Calculated properties

Na₄Y₂ScInS₈ (space group #12), (100) in-plane biaxial strain of +3%; WC; calculated band gap: 1.05 eV
In₂Al₆Sb₅As₃ (space group #156); M06-SX; calculated band gap: 0.47 eV